Computed values

amorphous SiO2 with a surface OH density of 4.1 nm⁻², band of the Si-O stretch of O bonded to Mo and Si (mixed with the Si-O stretch of OH bonded to Si; 2 modes per cell) at the reacting site after the step O-H* + (O)2MoCl3* → (O)3MoCl2* + HCl (earlier: MoCl5 binds at O-H and loses Cl as HCl, then the grafted group loses Cl as HCl to another O-H), computational cell 1.5 nm² in area | rev-vdW-DF2 (remark: one small patch, and a learned potential made the glass; the product may have lower forms) | mean length of the stretching bonds: 1.647 Å